DFT results

Crystal	Space group	Case	Functional	Remark	Result
MoN	Pnma	K atom occupying a Mo lattice site, Δμ_i ≤ 0 and vacancy E_f ≥ 0 as the only bounds on the rich limits, no limits from other compounds	r2SCAN meta-GGA	not checked against measurements; the perfect host can distort, which makes this less sure	solution energy of K under Mo-rich conditions, relative to bulk K 4.28 eV; solution energy of K under N-rich conditions, relative to bulk K 3.25 eV
Ni interstitial in a-La2Hf2O7	-	charge state +2, E_F at midgap, averaged over the lowest-energy site of each cell	r2SCAN+rVV10 on r2SCAN geometries	not checked against measurements; a learned potential made the glass	E_sol vs. bulk Ni 0.99 eV; solution energy relative to an isolated Ni atom -3.85 eV
Ta2N	P-31m	Fe on Ta's site	PBEsol on r2SCAN geometries	not checked against measurements	defect formation energy of dissolved Fe, chemical potentials fixed by bulk Fe and bulk Ta 2.10 eV
PtAl2	Fm-3m	Ta atom occupying a Pt lattice site	optB86b-vdW on r2SCAN geometries	not checked against measurements	defect formation energy of dissolved Ta, chemical potentials fixed by bulk Ta and bulk Pt 4.93 eV
Mo interstitial in a-Hf2Si2O5N2	-	charge state 0, averaged over the lowest-energy site in each cell	r2SCAN meta-GGA	not checked against measurements; a learned potential made the glass	E_sol vs. bulk Mo 3.09 eV; solution energy relative to an isolated Mo atom -2.53 eV
Sb interstitial in a-W4N	-	starting positions at the largest voids, after relaxation, mean over sites	RPBE on r2SCAN geometries	not checked against measurements; a learned potential made the glass	E_sol vs. bulk Sb 1.85 eV
W2C	P-31m	Fe atom occupying a W lattice site	RPBE on r2SCAN geometries	not checked against measurements	defect formation energy of dissolved Fe, chemical potentials fixed by bulk Fe and bulk W 0.46 eV
NiSi2	Fm-3m	Li atom occupying a Si lattice site, Δμ_i ≤ 0 and vacancy E_f ≥ 0 as the only bounds on the rich limits, no limits from other compounds	r2SCAN meta-GGA	not checked against measurements; may not be converged with the cell's size	solution energy of Li under Ni-rich conditions, relative to bulk Li -1.39 eV; solution energy of Li under Si-rich conditions, relative to bulk Li -1.22 eV
HfB2	P6/mmm	F at an interstitial site, energetically preferred site, F with 3 Hf and 8 B neighbors, HF as the F source, H2 released	PBEsol on rescaled r2SCAN geometries	not checked against measurements	E_sol (no ZPE) 6.10 eV; solution energy including r2SCAN zero-point energy 6.08 eV
Ti5Si3	P63/mcm	Ca atom occupying a Ti lattice site, most stable of the symmetry-inequivalent sites, chemical-potential limits from the pure elements or the onset of spontaneous vacancies, other compounds neglected	r2SCAN meta-GGA	not checked against measurements	solution energy of Ca under Ti-rich conditions, relative to bulk Ca 2.09 eV; solution energy of Ca under Si-rich conditions, relative to bulk Ca 0.79 eV
RuAl	Pm-3m	Os atom occupying an Al lattice site	RPBE on r2SCAN geometries	not checked against measurements	defect formation energy of dissolved Os, chemical potentials fixed by bulk Os and bulk Al 2.02 eV
Ru2Al3	I4/mmm	Re atom occupying an Al lattice site, most stable of the symmetry-inequivalent sites, chemical-potential limits from the pure elements or the onset of spontaneous vacancies, other compounds neglected	RPBE on r2SCAN geometries	not checked against measurements	solution energy of Re under Ru-rich conditions, relative to bulk Re 0.61 eV; solution energy of Re under Al-rich conditions, relative to bulk Re 1.73 eV
additional lanthanum atom in an amorphous Si-rich SiN:H matrix with 13 atomic percent hydrogen	-	charge state +2, E_F at midgap, averaged over the lowest-energy site of each cell	DD-PBE0 on r2SCAN geometries	not checked against measurements; the glass is a bond-switching model; charge or spin leaves the guest in some cells	solution energy relative to an isolated La atom -3.84 eV
NiAl	Pm-3m	vanadium atom occupying an Al lattice site	optB86b-vdW on r2SCAN geometries	not checked against measurements	defect formation energy of dissolved V, chemical potentials fixed by bulk V and bulk Al 1.28 eV
Ti interstitial in a-Si2N2O	-	charge state +3, E_F at midgap, averaged over the lowest-energy site of each cell	PBEsol on r2SCAN geometries	not checked against measurements; a learned potential made the glass; the guest binds to a flaw of the glass in some cells	E_sol vs. bulk Ti 2.75 eV; solution energy relative to an isolated Ti atom -3.07 eV
TiAlN2	I41/amd	interstitial Fe, an ordered alloy	optB86b-vdW on r2SCAN geometries	not checked against measurements	E_sol(Fe) vs. bulk Fe 6.54 eV